First-principles data

| formula | symmetry | system | functional | remark | substitution energy [eV] |
|---|---|---|---|---|---|
| MoSeTe | P-3m1 | P at the Se position, 1 out of 8 | DFT-r2SCAN | doubtful: it includes the strain energy of another functional's geometry | 1.14 |